First-principles data

MACE-MPA-0 (machine-learned potential) predicts that MgV5Ru6 (Immm) has an energy of formation of -0.29 eV/atom. LDA predicts that trigonal Ni$_{7}$Pt$_{4}$Ir (P$\bar{3}$m1, trigonal) (remark: doubtful: it includes the strain energy of another functional's geometry) has an energy of formation of 0.02 eV/atom. PBEsol gives PdGaF6 (P-1) an energy of formation of -1.86 eV/atom. vdW-DF2 predicts that cubic Mn$_{2}$WSi (Fm$\bar{3}$m, cubic) (remark: doubtful: it includes the strain energy of another functional's geometry) has an energy of formation of -0.05 eV/atom. SOGGA gives hexagonal Ru$_{2}$ZrBa$_{3}$O$_{9}$ (P6$_{3}$/mmc, hexagonal) (remark: doubtful: it includes the strain energy of another functional's geometry) an energy of formation of -2.40 eV/atom. LDA predicts that trigonal Al$_{3}$NbTi$_{2}$ (P$\bar{3}$m1, trigonal) (remark: doubtful: it includes the strain energy of another functional's geometry) has an energy of formation of -0.28 eV/atom. r²SCAN predicts that Ba4BiI5 (Immm) has an energy of formation of -2.00 eV/atom. MACE-MPA-0+D3(BJ) (machine-learned potential) predicts that rutile hafnium oxide has an energy of formation of -3.76 eV/atom. As measured, HfO2 (phase not stated) has a formation enthalpy of -1113.7 kJ/mol, or -3.8476 eV/atom. r²SCAN gives tetragonal Au$_{8}$Sb (I4/mmm, tetragonal) an energy of formation of 0.06 eV/atom. PET-OMAD-S (machine-learned potential) predicts that trigonal In$_{2}$Ti$_{8}$C$_{3}$N$_{3}$ (P$\bar{3}$m1, trigonal) has an energy of formation of -1.24 eV/atom. r2SCAN+rVV10 gives tetragonal InPdTiMg (P4mm, tetragonal) an energy of formation of -0.41 eV/atom. SCAN+rVV10 gives Al3Ga3P5As (P1) (remark: doubtful: it includes the strain energy of another functional's geometry) an energy of formation of -0.57 eV/atom. PBEsol gives rhombohedral SnPbAg$_{2}$Cl$_{6}$ (R3, rhombohedral) an energy of formation of -0.84 eV/atom. PBEsol gives orthorhombic BiAgCa (Pnma, orthorhombic) an energy of formation of -0.58 eV/atom. HSE06 gives Ba2HfZrF12 (C222) an energy of formation of -4.06 eV/atom. MACE-MPA-0+D3(BJ) (machine-learned potential) predicts that a sheet of Ag2CdP2S6 (C2/c) (1 layer) has an energy of formation of -0.28 eV/atom.